[hybrid DFT (HSE06)] YCuThTe4 (P2/m): computed smallest direct band-gap energy Eg,dir = 1.47 eV, computed band gap with SOC = 1.18 eV
[hybrid DFT (HSE06)] hafnium titanium oxide (HfTi₂O₆) (C2/c): computed smallest direct band-gap energy Eg,dir = 4.30 eV, ρ = 5.57 g cm⁻³, ΔE vs. competing phases = 27 meV per atom
[r2SCANh] BaPd(TeO3)2 (C2/m): computed smallest direct band-gap energy Eg,dir = 3.20 eV, computed band gap with SOC = 2.91 eV, ρ = 5.39 g cm⁻³, ΔE vs. competing phases = 48 meV per atom
[hybrid DFT (HSE06)] sodium tantalum niobium telluride (Na₂TaNbTe₄) (Pmmn): computed smallest direct band-gap energy Eg,dir = 0.89 eV, computed band gap with SOC = 0.70 eV
[hybrid DFT (HSE06)] Li₆PbZnGa₄F₂₄ (P312): computed smallest direct band-gap energy Eg,dir = 5.57 eV, computed band gap with SOC = 5.57 eV
[hybrid DFT (HSE06)] BiSbO₃ (Pna2₁): computed smallest direct band-gap energy Eg,dir = 3.42 eV
[hybrid DFT (HSE06)] calcium silver gallium telluride (Ca₂AgGaTe₄) (P2₁/m): computed smallest direct band-gap energy Eg,dir = 1.68 eV, computed band gap with SOC = 1.22 eV
[hybrid DFT (HSE06)] litidionite (KNaCuSi₄O₁₀): computed smallest direct band-gap energy Eg,dir = 5.02 eV